DFT results

With DFT-PBEsol, we obtain for neutral In_Ga in ordered HfPdCuIn0.5Ga0.5 (P-4m2, tetragonal) (32-site supercell, all Δμ = 0 relative to the elemental phases) a defect formation energy of 0.24 eV.
Calculations on PtSbAs (P21/c, monoclinic) with DFT-PBEsol yield a lowest zone-center optical phonon frequency (negative if imaginary) of 72.23 cm⁻¹.
With PET-OMAD-S (machine-learned potential), we obtain for the (11-20) surface of Nb4GeC2Sb (P-6m2) (8.2 Å film) an E_surf of 2.19 J/m^2.
Calculations on W substituting for Ti in tetragonal BaTiO3 (P4mm) (1 in 8) with r2SCAN+D3(BJ) (remark: doubtful: the moment doesn't fit the electron count, so bands are partly filled on this k-mesh) yield a cell spin magnetic moment of 0.889 μB and a largest on-site spin moment of 0.173 μB.
Calculations on the (110) surface of NbWMo3 (I4mm) (8.9 Å film) with DFT-HSE06 yield a mean density of states in a window of roughly ±0.2 eV centred on EF of 0.611 states/eV per atom.
Calculations on neutral V_Fe in TaFeAs (Pnma, orthorhombic) (24-site supercell, all Δμ = 0 relative to the elemental phases) with DFT-HSE06 (remark: doubtful: it includes the strain energy of another functional's geometry) yield a defect formation energy of -0.40 eV.
With r2SCAN+SOC, we obtain for the (101) surface of Rh3Si (I4/mcm) (4.3 Å film) an E_surf of 2.11 J/m^2.
With DFT-HSE06, we obtain for In2Ga3Al2P7 (R3m) a calculated widest band gap in the vicinity of the Fermi level of 1.889 eV and a calculated electronic gap between occupied and empty levels of 1.889 eV.
Calculations on a neutral Li interstitial in NaLa2IrO6 (P21/c) (40-atom cell, from the pure elements) with MACE-MPA-0 (machine-learned potential) yield a defect formation energy of -1.51 eV.
With DFT-r2SCAN, we obtain for Tl2HgBr4(100) (C2/m, monoclinic) (film 11.8 angstroms in thickness) an EA of 3.91 eV.
With DFT-r2SCAN, we obtain for Si substituting for Bi (site 2 of 3) in La2RhBi4 (P-4m2) (1 in 16) an energy of substitution of 1.44 eV.
Calculations on Mo2RhNi (Pmmm, orthorhombic) with DFT-r2SCAN yield a length of lattice vector a of 2.684 Å, a unit-cell parameter b of 3.865 Å and a unit-cell parameter c of 5.300 Å.
Calculations on SrAg2Al2(100) (I4/mmm, tetragonal) (film 6.5 angstroms in thickness) with HISS (remark: doubtful: it includes the strain energy of another functional's geometry) yield an E_surf of 0.85 J/m^2.
Calculations on a (101) slab of Co2PtNi2Al5 (thickness ≈ 8 Å, indices referred to the ordered cell) with DFT-r2SCAN yield a mean density of states in a window of roughly ±0.2 eV centred on EF of 0.397 states/eV per atom, a spin polarization near the Fermi level of 15.23 % and a largest on-site spin moment of 1.784 μB.
Calculations on Cl substituting for F (site 1 of 3) in NiBiF5 (C2/c) (1 in 20) with DFT-r2SCAN (remark: not the ground state) yield a cell spin magnetic moment of 8 μB and a largest on-site spin moment of 1.757 μB.
Calculations on Sc10TaGe5 (C2/m, monoclinic) (dopants close together) with DFT-HSE06 yield a mean density of states in a window of roughly ±0.4 eV centred on EF of 0.562 states/eV per atom.
With DFT-PBEsol, we obtain for Ba2SrAg12 (Fmmm, orthorhombic) a mean Ba–neighbor distance (16 nearest neighbors) of 3.562 Å.
With SevenNet-0 (machine-learned potential), we obtain for Nb2MoGa2 (P4/mbm, tetragonal) a GH of 23.77 GPa, a polycrystalline Young's modulus (Hill) of 68.17 GPa, a C11 of 188.5 GPa, a C12 of 186.4 GPa, a C13 of 145.7 GPa and a C33 of 213.2 GPa.
Calculations on Bi_Gd in hexagonal Gd2O3 (1/12 substitution) with LDA+U yield a cell spin magnetic moment of 77 μB and a largest on-site spin moment of 6.860 μB.
With DFT-PBEsol, we obtain for Ca2Ni2Zn(100) (Immm, orthorhombic) (film 6.1 angstroms in thickness) an electron work function of 3.37 eV.
Calculations on Pb_Bi in Sr4GaBi (C2/c, monoclinic) (1/4 substitution) with DFT-r2SCAN yield a mean density of states in a window of roughly ±0.4 eV centred on EF of 0.652 states/eV per atom.
With DFT-r2SCAN, we obtain for Ti substituting for Ta (next to 10 Co and 2 Rh) in Ta3RhCo8 (P2/m) (1 in 6) a mean density of states in a window of roughly ±0.4 eV centred on EF of 0.836 states/eV per atom.
With HISS, we obtain for a neutral Te-on-Sb antisite (site 1 of 2) in Ba8Sb5Te (I-4) (28-atom cell) (remark: doubtful: the average over energy may be far from the value at the Fermi level itself, and can even change the other way) a mean density of states in a window of roughly ±0.4 eV centred on EF of 0.513 states/eV per atom.
Calculations on neutral Mn_i in SrMnTeO6 (P312, trigonal) (27-atom host supercell) with r2SCAN+rVV10 yield a cell spin magnetic moment of 16 μB and a largest on-site spin moment of 4.071 μB.